{"formula": "BHOC(CF3)(CHC(CF3)(O))_ad → hfac_ad + BH_ad at the ruthenium (0001) surface", "case": "hfac: hexafluoroacetylacetonate", "xc": "optB88-vdW//rev-vdW-DF2", "remark": "not checked against measurements", "reaction energy E_rxn, non-interacting separate adsorbates [eV]": 0.52}